Crystal; Space group; Method; Remark; Formation energy from the elements [eV/atom]
LuMn₆Se₈; No. 225; GGA-PBEsol; not the ground state; -0.22
LaCoGeN; No. 129; PET-OMat-S (machine-learned potential); -; -0.85
Hf₂PtNiGe₂; No. 160; HSE; doubtful: it includes the strain energy of another functional's geometry; -0.99
Rb₅CuO₂Te; No. 123; r²SCAN; -; -1.20
YFeIn₅; No. 123; r²SCAN; not the ground state; -0.26
Ir₈Li₃CuGe₄; No. 139; optB88-vdW; doubtful: it includes the strain energy of another functional's geometry; -0.10
Cd3Hg2ZnTe6; Cm; PET-MAD-S 1.6 (machine-learned potential); -; -0.46
ordered Sn₀.₅Si₀.₅C₆; No. 160; r²SCAN; -; 0.70
Zn₆SSe₂Te₃; No. 39; LDA; doubtful: it includes the strain energy of another functional's geometry; -0.54
MgHgCdSe₃; No. 156; r²SCAN; -; -0.81
BaSrCaFeS6; P42/mmc; HSE; doubtful: it includes the strain energy of another functional's geometry; -1.11
RbCoCrF₆; No. 149; GGA-PBEsol; -; -2.37
ZnSnS; No. 156; RPA@r²SCAN; -; -0.27
SrMnGa3; Pm-3m; HSE; -; -0.20
Al6N4PAs; P3m1; SevenNet-0 (machine-learned potential); doubtful: it relaxed to a cell whose proportions differ from the given one's by over 8%; -0.90
GaAl₅P₅As; No. 156; vdW-DF3-opt1; doubtful: it includes the strain energy of another functional's geometry; -0.59